CoIrRu4Si2 (space group P-4m2, #115) was studied in PBEsol, where its energy of formation equals -0.06 eV/atom.